First-principles data

Calculations on the reaction O-[C3H9Si]* + RuCpEt(CO)2 → O-Ru(C5H5)(CO)2* + [C3H9Si]Et (RuCpEt(CO)2 = dicarbonyl(cyclopentadienyl)(ethyl)ruthenium) at a full inhibitor layer of (dimethylamino)trimethylsilane (bound by SiMe3(NMe2) + H* → SiC3H9* + C2H7N; 0.7 per nm²) on SiOCH, modeled as methylated amorphous SiO2 with 2.8 Si-CH3 and 1.4 OH per nm² (1.45 nm² cell, gas at 10 Pa) with transition-state theory on HSE06-D3(BJ)//r2SCAN+rVV10 (remark: not checked against measurements; a higher saddle may lie on the way; a spectator ligand has slipped on or left its metal; one patch of a glass that a learned potential made; the slab may have a lower form; with estimated vibrations) yield a log10 of the first-order rate constant for reaction of the adsorbed species, in s⁻¹, at 250 °C of -23.5.
Calculations on the reaction O-H* + Hf(OtBu)4 → O-Hf(OtBu)3* + tBuOH (Hf(OtBu)4 = tetrakis(tert-butoxo)hafnium) at a full inhibitor layer of acetylacetone (enol) (bound by Hacac + OH* → C5H7O2* + H2O; 3.3 per nm²) on amorphous HfO2 with 6.7 OH/nm² (1.19 nm² cell, gas at 10 Pa) with transition-state theory on optB88-vdW//r2SCAN+rVV10 (remark: not checked against measurements; crowded by its periodic images; from a constrained structure, not a true saddle; one patch of a glass that a learned potential made; with estimated vibrations) yield a log10 of the first-order rate constant for reaction of the adsorbed species, in s⁻¹, at 250 °C of -33.2.